DFT results

Task: estimate the r²SCAN result for migration of the N interstitial in theta-aluminum(III) oxide (path: the lowest for long-range travel along one line, charge -3) (remark: a rival form or path lies close; not checked against measurements).
Answer: Em(ΔV/V0 = -1.5%, hydrostatic strain) 1.399 eV, Em(ΔV/V0 = +1.5%, hydrostatic strain) 1.566 eV, migration energy at +2% biaxial strain in the (001) plane 1.799 eV, migration energy at -1% strain under uniaxial stress along [100] 1.360 eV and migration energy at +1% strain under uniaxial stress along [100] 1.642 eV